Simulation summary

PW91 gives InGaAl2O6 in R3 an effective mass of electrons of 0.31 mₑ.

DFT-r2SCAN gives BaAl2HfO6 in P4/mmm, #123 an effective mass of electrons of 0.55 mₑ.

GLLB-SC predicts that cubic perovskite cesium tin bromide (+2% uniaxial strain along [110]) has an effective mass of electrons of 0.20 mₑ.

r²SCAN+rVV10 predicts that Hg2SO4 (mercury(I) sulfate) in P2/c, #13 (-3% biaxial strain in the (001) plane) has an effective mass of electrons of 0.40 mₑ.

DFT-PBEsol gives MgTiO3 in Pm-3m an effective mass of electrons of 0.31 mₑ.

TPSS predicts that ordered W0.25Mo0.75S2 in Imm2, #44 (remark: doubtful) has an effective mass of electrons of 0.57 mₑ.

mBJ gives Pb2TiSnO6 in I4/m an effective mass of electrons of 0.50 mₑ.

DFT-PBEsol gives Zn2SiGeN4 in Pc (+2% biaxial strain in the (001) plane) an effective mass of electrons of 0.24 mₑ.

DFT-PBEsol gives LiSrLaSn3O9 in P3m1, #156 an effective mass of electrons of 0.18 mₑ.

DFT-PBE predicts that ordered Hg0.5Zn0.5S in P3m1, #156 (-1% biaxial strain in the (11-20) plane) has an effective mass of electrons of 0.08 mₑ.

mBJ predicts that YGaAlN3 in Cm, #8 has an effective mass of electrons of 0.80 mₑ.

PBE+U predicts that rutile-type vanadium(II) fluoride has an effective mass of electrons of 0.54 mₑ.